Within N12, a neutral boron vacancy (next to 1 As and 3 P) in B3P2As [P3m1] (simulation box of 24 atoms) is found to have a computed largest gap near E_F of 0.424 eV and a computed HOMO-LUMO energy gap ΔE_HL of 0.000 eV. Within rVV10, Ge3AsP2 [C2/m] is found to have a conduction-band effective mass of 0.14 m_e. Within LDA, MnAgAl2 [P4/mmm] is found to have an average DOS within approximately ±0.2 eV of the Fermi level of 0.506 states/eV per atom, an average Fermi velocity of 4.080 10⁵ m/s, a spin polarisation near the Fermi level of -9.93 % and a maximum site-projected spin moment of 2.109 μ_B. Within HSE03, HfZrCN [P4mm] is found to have an average DOS within approximately ±0.4 eV of the Fermi level of 0.206 states/eV per atom.